Calculated properties

BEEF-vdW on rescaled rev-vdW-DF2 geometries run on N absorbed interstitially just under the Sc-terminated ScSi(010) surface, axes c < a < b, the most weakly bound atom of an adsorbed layer of 5.2 N atoms/nm² (3 per cell), with the others left on the surface, most stable site 2.15 to 4.3 Å deep (remark: the same calculation in rev-vdW-DF2 missed its lab check on pure metals) finished: energy relative to the adsorbed state N* = 0.01 eV
r2SCAN+rVV10 on rescaled rev-vdW-DF2 geometries run on subsurface nitrogen occupying an interstitial position in Ru(10-11), N coverage 10.6 atoms/nm² (7 per cell), most weakly bound atom at its most stable subsurface site within 2.15 Å of the surface, the rest staying adsorbed (remark: the same calculation in rev-vdW-DF2 missed its lab check on pure metals; reference state: metastable, as a structure with two adatoms bonded lies lower) finished: energy relative to the adsorbed state N* = 0.22 eV
RPBE on rescaled rev-vdW-DF2 geometries run on subsurface interstitial N under the Al-terminated γ-TiAl(110) surface, indices of the four-atom cell, the most weakly bound atom of an adsorbed layer of 4.4 N atoms/nm² (3 per cell), with the others left on the surface, most stable site 2.15 to 5 Å deep (remark: the same calculation in rev-vdW-DF2 missed its lab check on pure metals) finished: energy relative to the adsorbed state N* = -0.82 eV
RPBE on rescaled rev-vdW-DF2 geometries run on subsurface N_i in WSi₂(112) (tetragonal, Si termination), N coverage 9.7 atoms/nm² (8 per cell), most weakly bound atom at its most stable subsurface site within 2.15 Å of the surface, the rest staying adsorbed (remark: the same calculation in rev-vdW-DF2 missed its lab check on pure metals; the layer reconstructs the surface, and other reconstructions may be lower; reference state: metastable, as a structure with one of the layer's atoms under the surface lies lower) finished: energy relative to the adsorbed state N* = 0.42 eV
r2SCAN+rVV10 on rescaled rev-vdW-DF2 geometries run on N absorbed interstitially just under the Si-terminated TaSi₂(10-12) surface, weakest-bound of 5 N_ads per cell (4.9 nm⁻²) taken to its lowest-energy site with depth between 2.15 and 4.3 Å, the rest remaining N_ads (remark: the same calculation in rev-vdW-DF2 missed its lab check on pure metals) finished: energy relative to the adsorbed state N* = 1.76 eV
r2SCAN+rVV10 on rescaled rev-vdW-DF2 geometries run on N absorbed interstitially just under the Si-terminated NbSi₂(10-12) surface, weakest-bound of 5 N_ads per cell (4.9 nm⁻²) taken to its lowest-energy site with depth between 2.15 and 4.3 Å, the rest remaining N_ads (remark: the same calculation in rev-vdW-DF2 missed its lab check on pure metals) finished: energy relative to the adsorbed state N* = 1.63 eV
BEEF-vdW on rescaled rev-vdW-DF2 geometries run on interstitial N in the subsurface of Si/Ti-terminated TiSi(210), axes b < c < a, the most weakly bound atom of an adsorbed layer of 10.3 N atoms/nm² (10 per cell), with the others left on the surface, most stable site 2.15 to 4.3 Å deep (remark: the same calculation in rev-vdW-DF2 missed its lab check on pure metals; the layer reconstructs the surface, and other reconstructions may be lower; reference state: metastable, as a structure with one of the layer's atoms under the surface lies lower) finished: energy relative to the adsorbed state N* = 0.76 eV
RPBE on rescaled rev-vdW-DF2 geometries run on subsurface interstitial N under the Al/Ir-terminated IrAl(110) surface, the most weakly bound atom of an adsorbed layer of 5.9 N atoms/nm² (3 per cell), with the others left on the surface, most stable site 2.15 to 4.3 Å deep (remark: the same calculation in rev-vdW-DF2 missed its lab check on pure metals; the layer reconstructs the surface, and other reconstructions may be lower; a whole plane shifted sideways, so it may depend on the slab's size; reference state: metastable, as a structure with two adatoms bonded lies lower) finished: energy relative to the adsorbed state N* = 2.35 eV
BEEF-vdW on rescaled rev-vdW-DF2 geometries run on N absorbed interstitially just under the Al-terminated NiAl(100) surface, weakest-bound of 7 N_ads per cell (10.6 nm⁻²) taken to its lowest-energy site with depth between 2.15 and 4.3 Å, the rest remaining N_ads (remark: the same calculation in rev-vdW-DF2 missed its lab check on pure metals) finished: energy relative to the adsorbed state N* = 3.22 eV